Calculated properties

We ran Ziman's formula (on r2SCAN's electron-phonon coupling, with PBEsol's spin-orbit correction) on NbHf3C4 (space group R-3m, no. 166) and found that its phonon-limited TCR at room temperature (r2SCAN, including any SOC correction) is 0.446 % per K.
We ran Ziman's formula (on r2SCAN's electron-phonon coupling, with PBEsol's spin-orbit correction) on W7Cr (space group R-3m) and found that its phonon-limited TCR at room temperature (r2SCAN, including any SOC correction) is 0.375 % per K.
We ran Ziman's formula (on r2SCAN's electron-phonon coupling, with PBEsol's spin-orbit correction) on IrBa3 (space group P6_3/mcm, no. 193) and found that its phonon-limited TCR at room temperature (r2SCAN, including any SOC correction) is 0.337 % per K.
When TiHfN2 (space group P4/mmm, no. 123) is calculated with Ziman's formula (on r2SCAN's electron-phonon coupling, with PBEsol's spin-orbit correction), the phonon-limited TCR at room temperature (r2SCAN, including any SOC correction) is 0.392 % per K.
When PtNb2Te6 (space group C2/m, no. 12) (spin-orbit: if heavy) is calculated with Ziman's formula (on r2SCAN's electron-phonon coupling, with PBEsol's spin-orbit correction), the phonon-limited TCR at room temperature (r2SCAN, including any SOC correction) is 0.352 % per K.
We ran Ziman's formula (on r2SCAN's electron-phonon coupling, with PBEsol's spin-orbit correction) on IrLi (space group P-6m2, no. 187) and found that its phonon-limited TCR at room temperature (r2SCAN, including any SOC correction) is 0.356 % per K.
We ran Ziman's formula (on r2SCAN's electron-phonon coupling, with PBEsol's spin-orbit correction) on Ga3Ta5 (space group I4/mcm, no. 140) and found that its phonon-limited TCR at room temperature (r2SCAN, including any SOC correction) is 0.352 % per K.
We ran Ziman's formula (on r2SCAN's electron-phonon coupling, with PBEsol's spin-orbit correction) on PdIrCa2P2 (space group Pmc2_1, no. 26) and found that its phonon-limited TCR at room temperature (r2SCAN, including any SOC correction) is 0.367 % per K.
We ran Ziman's formula (on r2SCAN's electron-phonon coupling, with PBEsol's spin-orbit correction) on Bi2NiZr6 (space group P-62m, no. 189) and found that its phonon-limited TCR at room temperature (r2SCAN, including any SOC correction) is 0.355 % per K.
When In2PtBa (space group Cmcm, no. 63) is calculated with Ziman's formula (on r2SCAN's electron-phonon coupling, with PBEsol's spin-orbit correction), the phonon-limited TCR at room temperature (r2SCAN, including any SOC correction) is 0.342 % per K.
When Hg2AcCa (space group Fm-3m, no. 225) is calculated with Ziman's formula (on r2SCAN's electron-phonon coupling, with PBEsol's spin-orbit correction), the phonon-limited TCR at room temperature (r2SCAN, including any SOC correction) is 0.339 % per K.
We ran Ziman's formula (on r2SCAN's electron-phonon coupling, with PBEsol's spin-orbit correction) on TiHfSb (space group I4/mmm, no. 139) (spin-orbit: if heavy) and found that its phonon-limited TCR at room temperature (r2SCAN, including any SOC correction) is 0.366 % per K.
We ran Ziman's formula (on r2SCAN's electron-phonon coupling, with PBEsol's spin-orbit correction) on TiHf2N (space group Immm, no. 71) and found that its phonon-limited TCR at room temperature (r2SCAN, including any SOC correction) is 0.387 % per K.
When V2IrC (space group P63/mmc) is calculated with Ziman's formula (on r2SCAN's electron-phonon coupling, with PBEsol's spin-orbit correction), the phonon-limited TCR at room temperature (r2SCAN, including any SOC correction) is 0.406 % per K.
When PdTa (space group P4/nmm, no. 129) is calculated with Ziman's formula (on r2SCAN's electron-phonon coupling, with PBEsol's spin-orbit correction), the phonon-limited TCR at room temperature (r2SCAN, including any SOC correction) is 0.353 % per K.
We ran Ziman's formula (on r2SCAN's electron-phonon coupling, with PBEsol's spin-orbit correction) on Si5Te6 (space group R-3m, no. 166) and found that its phonon-limited TCR at room temperature (r2SCAN, including any SOC correction) is 0.356 % per K.